Simulation summary

Calculations on Hf2IrB2 [P4/mbm] with DFT-r2SCAN yield a bulk modulus B of 245 GPa.

Calculations on PdTi3Se6 [R-3] with DFT-r2SCAN yield a bulk modulus B of 60 GPa.

With DFT-r2SCAN, we obtain for Sc5Pd2Bi [I4/mcm] a bulk modulus B of 81 GPa.

Calculations on MgFe2Rh4Al [P4/mmm] with DFT-r2SCAN yield a bulk modulus B of 195 GPa.

With DFT-r2SCAN, we obtain for Mg5Pt6Cu [Immm] a bulk modulus B of 148 GPa.

Calculations on YMgInS4 [Imma] with DFT-r2SCAN yield a bulk modulus B of 71 GPa.

Calculations on CaNi(CO3)2 [R-3] with r2SCAN+U yield a bulk modulus B of 109 GPa.

Calculations on NiInNbS3 [Cmcm] with DFT-r2SCAN yield a bulk modulus B of 47 GPa.

With DFT-r2SCAN, we obtain for TaNb6Pd [I4/mmm] a bulk modulus B of 186 GPa.

With DFT-r2SCAN, we obtain for Rh4InAs3 [Imm2] a bulk modulus B of 171 GPa.

With DFT-r2SCAN, we obtain for Mg4AgAu2 [R-3m] a bulk modulus B of 72 GPa.

Calculations on Sc5Ru4Cu [P4/mmm] with DFT-r2SCAN yield a bulk modulus B of 135 GPa.

With DFT-r2SCAN, we obtain for L11 PtCu a bulk modulus B of 219 GPa.

With DFT-r2SCAN, we obtain for BaSn(PO4)2 [C2/m] a bulk modulus B of 68 GPa.

Calculations on Sr4InP [C2/c] with DFT-r2SCAN yield a bulk modulus B of 22 GPa.

With DFT-r2SCAN, we obtain for La2Pt [Pnma] a bulk modulus B of 52 GPa.